Computed values

1. Al2BaGeIn [Imm2]: r2SCAN+D3(BJ) density of states N(E) averaged over approximately EF ± 0.2 eV 0.311 states/eV per atom
2. HgGaF4 [P-1]: r2SCAN+D3(BJ) lowest ω_opt(Γ) (< 0 if imaginary) 32.89 cm^-1
3. Al2N5Sc3 [R-3m], +2% isotropic strain within the (0001) plane: HSE06 (remark: without LO-TO splitting) highest Γ-point phonon frequency 748 cm^-1
4. BaI2O4 [Ccce]: SevenNet-l3i5 (machine-learned potential) formation energy per atom -1.01 eV atom⁻¹
5. Br2CsIn [R-3m], +0.75% isotropic strain within the (0001) plane: B1WC calculated band-gap energy 3.30 eV
6. GeSi3V4 [R3]: MS-PBEl density of states N(E) averaged over approximately EF ± 0.2 eV 0.473 states/eV per atom
7. Hf2N2S [P-3m1], uniaxial strain ∥ [0001]: +0.75%: GLLB-SC calculated min. direct gap 3.101 eV
8. CuSSe2SnY [Cc]: B3LYP calculated min. direct gap 2.739 eV
9. Zr8CN [Fm-3m]: HSE06 bulk elastic modulus 137 GPa
10. GaMoO4 [I41md]: r2SCAN cell length a 6.400 Å, lattice constant c 6.214 Å, calculated density 5.993 g/cm3, ⟨dNN⟩ 1.902 Å, Ga–neighbour distance averaged over the 6 closest atoms 1.970 Å
11. AlGaTe3 [Cc]: PET-OMat-S (machine-learned potential) lowest ω_opt(Γ) (< 0 if imaginary) 35.34 cm^-1
12. F4LiRh [Cmmm], uniaxial strain ∥ [010]: +2.4%: SG4 lowest ω_opt(Γ) (< 0 if imaginary) 56.98 cm^-1
13. FrRb3Br4 [Cmmm]: r2SCAN (remark: doubtful) mh* (harmonic average over directions) 1.678 m₀
14. BaP2O6 [P-31m]: r2SCAN+D4 formation energy per atom -2.52 eV atom⁻¹
15. AgAlO8Se2 [C2/m]: PBEsol lowest ω_opt(Γ) (< 0 if imaginary) 37.69 cm^-1, ⟨ε∞⟩ 3.529, isotropically averaged refractive index n(λ → ∞) 1.879
16. CSi8Sn [R3m]: HSE06 density of states N(E) averaged over approximately EF ± 0.2 eV 0.079 states/eV per atom
17. CaIrSn3 [I4mm]: r2SCAN cell length a 4.773 Å, lattice constant c 11.04 Å, calculated density 7.774 g/cm3, ⟨dNN⟩ 2.752 Å
18. AlCuNi2 [P4/mmm]: r2SCAN bulk elastic modulus 187 GPa
19. AuIn2Ir [Pmmm]: r2SCAN+SOC calculated band-gap energy 0.00 eV
20. beta-O2Pt, uniaxial strain ∥ [001]: -1.5%: HSE06 largest O–ligand distance in the first coordination shell 1.991 Å, average strain perpendicular to the loading direction 0.471 %
21. BiFS [P3m1]: HSE06+D3 (remark: doubtful: it relaxed to a cell whose proportions differ from the given one's by over 8%) calculated min. direct gap 2.354 eV
22. As2K3MgRb [R3m]: SevenNet-0 (machine-learned potential) formation energy per atom -0.40 eV atom⁻¹
23. Al2GaZr [I4/mmm]: HSE06 (remark: without LO-TO splitting) highest Γ-point phonon frequency 300 cm^-1
24. Cu5Pd3 [Cmmm]: r2SCAN cell length a 6.985 Å, b lattice parameter 7.667 Å, lattice constant c 3.840 Å, calculated density 10.29 g/cm3, ⟨dNN⟩ 2.569 Å, minimum distance from Pd to its nearest neighbors 2.546 Å